First-principles data

Formula; Case; Theory; Remark; Result
amorphous indium gallium oxide with an atomic In:Ga ratio of 1:2; "O atom (bonded to 2 In and 1 Ga; 2.47 Å from the defect) at an O vacancy holding one H (charge +1; as H on metal; the missing O was bonded to 1 In and 2 Ga; nearest metals Ga at 1.8 Å, Ga at 1.9 Å, In at 2.1 Å, Ga at 3.0 Å and Ga at 3.3 Å)"; LAK on r2SCAN geometries; "such values missed their lab check; a learned potential made the glass"; NQCC C_Q for ¹⁷O 5.74 MHz
melt-quenched amorphous InGaZnO4 (quench rate 3 K/ps); "O atom (bonded to 2 In, 1 Ga and 1 Zn; 2.91 Å from the defect) at an O vacancy with one H 2.2 Å away (charge -1; as H on metal; the missing O was bonded to 2 Ga and 1 Zn; the metals nearest to the vacant site are Ga at 1.6 Å, Ga at 1.6 Å, Zn at 2.1 Å, Ga at 3.2 Å and Zn at 3.4 Å)"; r²SCAN; "such values missed their lab check; a learned potential made the glass; metals trap two of the electrons, and in HSE06 such forms are almost never as stable as charge +1; the sign means little, as η is near 1"; "NQCC C_Q for ¹⁷O 2.37 MHz; asymmetry ηQ of the quadrupole coupling tensor 0.94"
amorphous Ga-Zn oxide (Ga:Zn = 1:5); O atom (bonded to 4 Zn at 1.96 to 2.06 Å) (the lower in coupling of 2 such), defect-free, quenched sample 5; HSE06 on r2SCAN geometries; "such values missed their lab check; a learned potential made the glass"; NQCC C_Q for ¹⁷O 2.25 MHz
amorphous In-Ga-Zn oxide (In:Ga:Zn = 1:4:1); "O atom (bonded to 1 In and 2 Ga; to 3 Ga without the defect; 2.86 Å from the defect) at an O vacancy (charge +2; the missing O was bonded to 1 In and 2 Ga; nearest metals In at 1.8 Å, Ga at 2.2 Å, Ga at 2.5 Å, In at 3.2 Å and Ga at 3.5 Å)"; r²SCAN; "such values missed their lab check; a learned potential made the glass; includes a lasting rearrangement of the glass"; "NQCC C_Q for ¹⁷O 6.16 MHz; asymmetry ηQ of the quadrupole coupling tensor 0.64"
amorphous indium gallium oxide with an atomic In:Ga ratio of 2:1; "O atom (bonded to 3 In and 1 Ga; 3.12 Å from the defect) at interstitial H (charge -1; as H on metal; nearest metals In at 1.8 Å, In at 1.9 Å, In at 2.9 Å, In at 3.0 Å and Ga at 3.7 Å)"; HSE06 on r2SCAN geometries; "such values missed their lab check; a learned potential made the glass; usually not the lowest form at this charge"; NQCC C_Q for ¹⁷O -2.83 MHz
amorphous gallium zinc oxide with an atomic Ga:Zn ratio of 2:1; "O atom (bonded to 2 Ga and 1 Zn; 3.22 Å from the defect) at interstitial H (charge -1; as a hydroxyl; nearest metals Ga at 2.5 Å, Zn at 2.5 Å, Ga at 2.5 Å, Ga at 2.7 Å and Ga at 2.8 Å)"; LAK on r2SCAN geometries; "such values missed their lab check; a learned potential made the glass; metals trap two of the electrons"; NQCC C_Q for ¹⁷O 5.09 MHz
amorphous In-Ga-Zn oxide (In:Ga:Zn = 1:2:1); "O atom (bonded to 1 In, 2 Ga and 1 Zn; 3.49 Å from the defect) at interstitial H (charge -1; as H on metal; nearest metals Ga at 1.6 Å, Ga at 1.8 Å, Ga at 2.8 Å, In at 3.0 Å and Ga at 3.2 Å)"; LAK on r2SCAN geometries; "such values missed their lab check; a learned potential made the glass; usually not the lowest form at this charge"; NQCC C_Q for ¹⁷O -2.16 MHz
a-InGaZnO (In:Ga:Zn = 3:1:1); "O atom (bonded to 3 In and 1 Zn; 2.63 Å from the defect) at an O vacancy holding two H (charge +2; as one H on metal and a hydroxyl; the missing O was bonded to 3 In and 1 Zn; nearest metals In at 2.1 Å, In at 2.2 Å, Zn at 2.7 Å, In at 2.7 Å and Zn at 2.9 Å)"; LAK on r2SCAN geometries; "such values missed their lab check; a learned potential made the glass"; NQCC C_Q for ¹⁷O 0.75 MHz
a-InGaZnO (In:Ga:Zn = 1:3:2); "O atom (bonded to 2 Ga and 1 Zn; 3.33 Å from the defect) at an O vacancy holding one H (charge -1; as H on metal; the missing O was bonded to 2 Ga and 1 Zn; nearest metals Ga at 1.5 Å, Ga at 1.7 Å, Zn at 2.3 Å, Ga at 3.2 Å and Ga at 3.3 Å)"; r²SCAN; "such values missed their lab check; a learned potential made the glass; metals trap two of the electrons, and in HSE06 such forms are almost never as stable as charge +1"; "NQCC C_Q for ¹⁷O 4.42 MHz; asymmetry ηQ of the quadrupole coupling tensor 0.31"
a-InGaZnO (In:Ga:Zn = 2:1:2); "O atom (bonded to 2 In and 1 Ga; 3.29 Å from the defect) at interstitial H (charge +1; as a hydroxyl; nearest metals In at 2.6 Å, In at 2.7 Å, Ga at 2.7 Å, In at 2.8 Å and In at 3.0 Å)"; LAK on r2SCAN geometries; "such values missed their lab check; a learned potential made the glass"; NQCC C_Q for ¹⁷O 3.92 MHz
amorphous In-Ga-Zn oxide (In:Ga:Zn = 10:1:1); "O atom (bonded to 2 In and 1 Zn; to 3 In and 1 Zn without the defect; 3.59 Å from the defect) at interstitial H (charge -1; as a hydroxyl; nearest metals In at 2.5 Å, In at 2.6 Å, In at 2.7 Å, In at 2.7 Å and In at 3.0 Å)"; HSE06 on r2SCAN geometries; "such values missed their lab check; a learned potential made the glass; it may ionize in a larger cell; metals trap two of the electrons, and in HSE06 such forms are almost never as stable as charge +1; includes a lasting rearrangement of the glass"; NQCC C_Q for ¹⁷O 1.80 MHz
amorphous In-Zn oxide (In:Zn = 1:1); "O atom (bonded to 3 In and 1 Zn; 3.16 Å from the defect) at an O vacancy holding one H (charge +1; as H on metal; the missing O was bonded to 3 In; nearest metals In at 1.9 Å, In at 2.3 Å, In at 2.6 Å, Zn at 3.3 Å and Zn at 3.3 Å)"; r²SCAN; "such values missed their lab check; a learned potential made the glass; includes a lasting rearrangement of the glass"; "NQCC C_Q for ¹⁷O 2.74 MHz; asymmetry ηQ of the quadrupole coupling tensor 0.61"